[ωB97X-D3(BJ)] gaseous Mo(CO)4(NH3)⁻, doublet, anion of: amminetetracarbonylmolybdenum: largest angle subtended at Mo by C and N = 174 deg